Simulation summary

Crystal; System; Functional; Remark; Integrated IR absorption intensity per cell, polarised along the surface normal [km/mol]
(2×1) reconstruction of clean Si(001); "band of the symmetric Si-Cl stretch of Cl bonded to Si (mixed with the motion of the slab's own bonds; Si-Si stretch of Si bonded to two Cl and two Si; one mode per cell) at the reacting site after the step SiCl2(g) → SiCl2* (at the two atoms of one dimer (bare Si and bare Si)), 2.4 nm² surface cell"; r2SCAN+rVV10; "not checked against measurements; this method's intensities are noisy on Si and Ge, and weak ones by twofold or more; the product may have lower forms; less sure, as it couples to atoms that were held"; 13
hydroxylated monoclinic HfO2(-111), with 2.3 terminal OH and 2.3 bridging OH per nm²; "band of the bend of OH bonded to two Hf and Mo (the lower in wavenumber of 2 such; one mode per cell) at the reacting site after the step Mo(CO)6 → Mo(CO)5* + CO, 1.3 nm² cell"; PBEsol; "not checked against measurements; the product may have lower forms"; 2.3
(0001) face of beta-Si3N4 carrying 6.0 NH2 sites and 6.0 NH sites per nm²; "band of the rock of NH2 bonded to Mo (one mode per cell) at the reacting site after the step N-MoF5* + NH3 → N-MoF4(NH2)* + HF (earlier: MoF6 binds at N-H and loses F as HF; one surface proton had also moved), 1.5 nm² surface cell"; rev-vdW-DF2; "not checked against measurements; the product may have lower forms"; 9.6
OH-terminated α-Al2O3(0001) with 15.3 bridging OH nm⁻²; "band of the bend of OH bonded to two Al (the highest in wavenumber of 3 such; one mode per cell) at the reacting site after the step O-H* + SiMe3Cl → O-SiMe3* + HCl, 1.4 nm² surface cell"; PBEsol; "not checked against measurements; the product may have lower forms"; 7.8
amorphous SiO2 with 4.1 OH per nm²; band of the O-H stretch of weakly hydrogen-bonded OH bonded to Si (2 modes per cell) at the reacting site before the step O-H* + O-HfCl3* → (O)2HfCl2* + HCl (earlier: HfCl4 binds at O-H and loses Cl as HCl), 1.5 nm² cell; PBEsol; "not checked against measurements; one small patch, and a learned potential made the glass"; 300